DFT results

- tetragonal CsIn₂KPb₂ (space group P4mm), [100]–[001] shear strain: +3.38%: r2SCAN+rVV10 (remark: doubtful) electronic density of states near the Fermi level (within about 0.2 eV) 0.175 states/eV per atom
- orthorhombic Co₂Ge₂LaSi₄Y (space group Amm2): GAM electronic density of states near the Fermi level (within about 0.2 eV) 0.348 states/eV per atom
- tetragonal Ag₂InPt (space group I4̄m2): WC electronic density of states near the Fermi level (within about 0.2 eV) 0.342 states/eV per atom, Fermi-surface average of vF 10.43 10⁵ m/s
- tetragonal Ir₄Mg₃Ta (space group P4/mmm): rev-vdW-DF2 electronic density of states near the Fermi level (within about 0.2 eV) 0.205 states/eV per atom
- tetragonal VW₃ (space group P4/mmm): DFT-r2SCAN (remark: doubtful) electronic density of states near the Fermi level (within about 0.2 eV) 0.361 states/eV per atom
- SrGa3 (space group R-3m): DFT-PBEsol electronic density of states near the Fermi level (within about 0.2 eV) 0.338 states/eV per atom, Fermi-surface average of vF 7.725 10⁵ m/s, G_VRH 20.31 GPa, Young's modulus (Voigt–Reuss–Hill average) 53.07 GPa, c11 82.89 GPa, c12 37.58 GPa
- HfCu4Au (space group F-43m): vdW-DF-C09 electronic density of states near the Fermi level (within about 0.2 eV) 0.524 states/eV per atom
- hexagonal TiTe (titanium monotelluride) (space group P6̄m2): HSEsol+SOC electronic density of states near the Fermi level (within about 0.2 eV) 0.188 states/eV per atom, Fermi-surface average of vF 2.287 10⁵ m/s
- orthorhombic C₄Ti₂VW (space group Pmm2), lattice parameters set to WMo₂VC₄ values: DFT-r2SCAN electronic density of states near the Fermi level (within about 0.2 eV) 0.797 states/eV per atom
- AgLaYAl (space group F-43m): DFT-PBEsol electronic density of states near the Fermi level (within about 0.2 eV) 1.095 states/eV per atom, Fermi-surface average of vF 1.992 10⁵ m/s, G_VRH 20.77 GPa, Young's modulus (Voigt–Reuss–Hill average) 55.98 GPa, c11 75.66 GPa, c12 54.01 GPa
- trigonal Mn₂Sb₂Sr (space group P3̄m1), +2% biaxial strain in (0001), no Poisson relaxation: DFT-PBEsol (remark: not the ground state) electronic density of states near the Fermi level (within about 0.2 eV) 1.273 states/eV per atom, spin polarisation near the Fermi level -53.73 %, highest spin moment of any atom 3.530 μ_B, elastic strain energy 5.448 meV atom⁻¹, mean in-plane stress (negative in compression) 1.168 GPa
- rhombohedral N₂ScV (space group R3̄m), lattice parameters set to ScTiN₂ values: LAK electronic density of states near the Fermi level (within about 0.2 eV) 0.494 states/eV per atom, Fermi-surface average of vF 3.251 10⁵ m/s
- hexagonal Ni₃Sn, (101̄0)-plane biaxial strain: -0.8%: DFT-HSE06 electronic density of states near the Fermi level (within about 0.2 eV) 0.319 states/eV per atom, elastic strain energy 1.656 meV atom⁻¹, mean in-plane stress (negative in compression) -2.679 GPa
- α′-Ag3In (space group Pm-3m), +1.8% shear strain between [110] and [001]: rMGGAC electronic density of states near the Fermi level (within about 0.2 eV) 0.287 states/eV per atom, Fermi-surface average of vF 12.61 10⁵ m/s
- tetragonal Al₃Ru₂Ti (space group P4/mmm): DFT-HSE06 electronic density of states near the Fermi level (within about 0.2 eV) 0.389 states/eV per atom
- rhombohedral AlGaSr₂ (space group R3m): r2SCAN+D3(BJ) electronic density of states near the Fermi level (within about 0.2 eV) 0.412 states/eV per atom, G_VRH 16.49 GPa, Young's modulus (Voigt–Reuss–Hill average) 41.05 GPa, c11 77.58 GPa, c12 11.44 GPa, c13 7.50 GPa
- ZrCdZn2 (space group F-43m): DFT-PBEsol electronic density of states near the Fermi level (within about 0.2 eV) 0.375 states/eV per atom, Fermi-surface average of vF 4.805 10⁵ m/s, G_VRH 19.53 GPa, Young's modulus (Voigt–Reuss–Hill average) 55.04 GPa, c11 117.0 GPa, c12 92.64 GPa
- tetragonal In₂PdZr (space group P4/mmm): DFT (LDA) electronic density of states near the Fermi level (within about 0.2 eV) 0.438 states/eV per atom, Fermi-surface average of vF 5.825 10⁵ m/s
- tetragonal TaZr (space group P4/nmm): DFT-PBEsol electronic density of states near the Fermi level (within about 0.2 eV) 1.318 states/eV per atom, Fermi-surface average of vF 4.037 10⁵ m/s, G_VRH 47.70 GPa, Young's modulus (Voigt–Reuss–Hill average) 127.4 GPa, c11 204.3 GPa, c12 88.35 GPa
- hexagonal Mg₃Si₂Sr₃Zn (space group P6̄2m): revTPSS electronic density of states near the Fermi level (within about 0.2 eV) 0.749 states/eV per atom
- hexagonal CuGaHf (space group P6̄m2): optB88-vdW electronic density of states near the Fermi level (within about 0.2 eV) 0.332 states/eV per atom
- tetragonal LiPd₂Pt (space group P4/mmm): PBEsol+SOC electronic density of states near the Fermi level (within about 0.2 eV) 0.827 states/eV per atom, Fermi-surface average of vF 3.555 10⁵ m/s
- cubic Cu₄NbRu (space group F4̄3m): DFT-HSE06 electronic density of states near the Fermi level (within about 0.2 eV) 0.428 states/eV per atom
- CuAl2-type AgIn₂, at a pressure of 2 GPa: BEEF-vdW electronic density of states near the Fermi level (within about 0.2 eV) 0.420 states/eV per atom
- orthorhombic AuZnZr₂ (space group Pmm2): HSE12s+SOC electronic density of states near the Fermi level (within about 0.2 eV) 0.807 states/eV per atom, Fermi-surface average of vF 3.080 10⁵ m/s
- Ti3AlC (space group Pm-3m), +1.5% uniaxial strain along [110]: HSEsol electronic density of states near the Fermi level (within about 0.2 eV) 0.425 states/eV per atom, elastic strain energy 2.672 meV atom⁻¹, axial stress under uniaxial loading (tensile positive) 4.022 GPa
- tetragonal BaGa₂MgZn (space group I4̄m2), under uniaxial strain of +2% in the [110] direction, other dimensions fixed: DFT-HSE06 electronic density of states near the Fermi level (within about 0.2 eV) 0.392 states/eV per atom, elastic strain energy 2.151 meV atom⁻¹, axial stress under uniaxial loading (tensile positive) 1.409 GPa
- tetragonal Mo₃Ta₄ (space group I4/mmm): DFT (LDA) electronic density of states near the Fermi level (within about 0.2 eV) 0.751 states/eV per atom
- tetragonal FeNi₅PdPt (space group P4/mmm): DFT-HSE06 electronic density of states near the Fermi level (within about 0.2 eV) 0.358 states/eV per atom, spin polarisation near the Fermi level -36.26 %, highest spin moment of any atom 3.525 μ_B
- cubic CoTa (space group Pm3̄m), lattice parameters set to VCo values: DFT-HSE06 electronic density of states near the Fermi level (within about 0.2 eV) 0.227 states/eV per atom, spin polarisation near the Fermi level 25.30 %, highest spin moment of any atom 1.705 μ_B
- rhombohedral CuInTe₂ (copper indium telluride) (space group R3m): MS-B86bl electronic density of states near the Fermi level (within about 0.2 eV) 0.119 states/eV per atom
- hexagonal CoSiTi (space group P6₃mc): DFT-r2SCAN electronic density of states near the Fermi level (within about 0.2 eV) 0.810 states/eV per atom, free-carrier plasma energy averaged over all directions 3.299 eV, unscreened plasma energy in the basal plane 3.101 eV, ħω_p,c 3.663 eV, mean ρ0 × λ over crystal directions 12.91 10⁻¹⁶ Ω m², resistivity–mean free path product in the basal plane 14.77 10⁻¹⁶ Ω m²